Computed values

Al4Mn3Si4W (space group P4/mmm, tetragonal) by DFT-r2SCAN -> volume 12.9 Å³/atom
CuIn2O4W (space group P-1, triclinic) by DFT-r2SCAN -> formation energy -1.52 eV/atom
Co2Fe3 (space group R-3m, rhombohedral) by DFT-r2SCAN -> largest atomic moment 3.05 μB, magnetisation 2.44 T, size of the spin polarisation at Fermi level 48 %, lead of parallel spins over the best other order 163 meV per magnetic atom; vs experiment: Co0.4Fe0.6 (alloy): saturation magnetisation 2.43 T (film, electrodeposited with boron reducer, annealed at 200 C)
Na13O18Sn4Tc (space group C2, monoclinic), start: HSE06 by G0W0 from HSE06 -> least direct gap by G0W0 from HSE06 2.67 eV, excess of the least direct gap over the band gap by G0W0 from HSE06 0.00 eV